DFT results

Ag1 Ga1 Mg2 O4 [I4̄2m], sheared by +3.38% between the [001] and [100] axes | SOGGA | energy relative to the unstrained cell 2.146 meV/atom | shear stress 1.666 GPa
C1 Ge6 Si1 [P3m1], -0.75% isotropic strain within the (0001) plane | PET-OMAD-S (machine-learned potential) | energy relative to the unstrained cell 1.153 meV/atom | mean in-plane stress, positive in tension -1.271 GPa
Pb4STe3 [C2/m], +0.75% uniaxial strain along [010] | r²SCAN | energy relative to the unstrained cell 0.289 meV/atom | uniaxial stress, positive in tension 0.380 GPa
Ge1 Si3 [R3m], biaxially strained by +1.6% in the (0001) plane, cell otherwise fixed | GFN1-xTB (tight binding) | energy relative to the unstrained cell 6.675 meV/atom | mean in-plane stress, positive in tension 2.822 GPa
Ga2 Ge1 Mg1 N4 [I4̄2m], -1.5% uniaxial strain parallel to [001] | r²SCAN | energy relative to the unstrained cell 1.050 meV/atom | uniaxial stress, positive in tension -1.894 GPa
Bi1 F1 O2 Pb1 [P2₁/m], uniaxially strained by +1.5% along [001], zero transverse strain | SevenNet-l3i5 (machine-learned potential) | energy relative to the unstrained cell 0.808 meV/atom | uniaxial stress, positive in tension 0.834 GPa
Al1 Ga2 P3 [P3m1], +1% isotropic strain within the (0001) plane | GGA-PBEsol | energy relative to the unstrained cell 2.177 meV/atom | mean in-plane stress, positive in tension 1.871 GPa
Li3 Se2 Ta1 Te2 [Cmm2], uniaxially strained by +1.5% along [010], zero transverse strain | r²SCAN | energy relative to the unstrained cell 0.406 meV/atom | uniaxial stress, positive in tension 0.257 GPa
33R-SiC, +1.5% isotropic strain within the (0001) plane | r²SCAN | energy relative to the unstrained cell 8.745 meV/atom | mean in-plane stress, positive in tension 8.775 GPa
Na2 O6 Se1 Si1 [R3], +0.75% isotropic strain within the (112̄0) plane | PET-OMat-S (machine-learned potential) | energy relative to the unstrained cell 0.697 meV/atom | mean in-plane stress, positive in tension 1.328 GPa
In2 O6 Sn1 Zn1 [R3], +2.4% uniaxial strain parallel to [0001] | MACE-MPA-0 (machine-learned potential) | energy relative to the unstrained cell 3.315 meV/atom | uniaxial stress, positive in tension 3.530 GPa
Br2 F2 K1 Rb1 [Cmcm], -1.5% isotropic strain within the (100) plane | GGA-PBEsol | energy relative to the unstrained cell 2.051 meV/atom | mean in-plane stress, positive in tension -0.911 GPa
2H-WSe₂ [P6₃/mmc], sheared by +1.2% between the [112̄0] and [11̄00] axes | PET-OMAD-S+D3(BJ) (machine-learned potential) | energy relative to the unstrained cell 0.670 meV/atom | shear stress 0.955 GPa
Al2 Y1 [P6/mmm], biaxially strained by +2% in the (0001) plane, cell otherwise fixed | MS-B86bl (remark: doubtful) | energy relative to the unstrained cell 10.18 meV/atom
Ga2O3 [Pbcn], +0.5% biaxial strain in the (010) plane | GGA-PBEsol | energy relative to the unstrained cell 0.585 meV/atom | mean in-plane stress, positive in tension 1.969 GPa
Li2 Na1 S4 Ta1 [P4̄2m], +4.5% isotropic strain within the (001) plane | GGA-PBEsol | energy relative to the unstrained cell 10.57 meV/atom | mean in-plane stress, positive in tension 1.102 GPa
Cu1 I2 Rb3 [Immm], +1.5% isotropic strain within the (001) plane | DFT-LDA | energy relative to the unstrained cell 1.289 meV/atom | mean in-plane stress, positive in tension 0.310 GPa
zinc-blende GaAs [F-43m], +4.5% shear strain between [001] and [110] | GGA-PBEsol | energy relative to the unstrained cell 7.869 meV/atom | shear stress 2.469 GPa
wurtzite CdSe [P6₃mc], -1.5% uniaxial strain parallel to [112̄0] | WC | energy relative to the unstrained cell 0.976 meV/atom | uniaxial stress, positive in tension -0.609 GPa
Al3 Ga1 N4 [Amm2], biaxially strained by -1.5% in the (001) plane, cell otherwise fixed | GGA-PBEsol | energy relative to the unstrained cell 7.020 meV/atom | mean in-plane stress, positive in tension -7.035 GPa
As1 Ga5 P1 Sb3 [R3m], +0.5% uniaxial strain parallel to [112̄0] | HSE | energy relative to the unstrained cell 0.231 meV/atom | uniaxial stress, positive in tension 0.544 GPa
TlSe-type InGaTe2 [I4/mcm], -1% biaxial strain in the (110) plane | GGA-PBEsol | energy relative to the unstrained cell 1.254 meV/atom | mean in-plane stress, positive in tension -0.720 GPa
Hg1 W8 [I4/mmm], +2.4% uniaxial strain parallel to [001] | CHGNet 0.3.0 (machine-learned potential) | energy relative to the unstrained cell 3.084 meV/atom | uniaxial stress, positive in tension 2.377 GPa
wurtzite AlN [P6₃mc], sheared by +2.25% between the [0001] and [112̄0] axes | optB88-vdW | energy relative to the unstrained cell 1.947 meV/atom | shear stress 2.636 GPa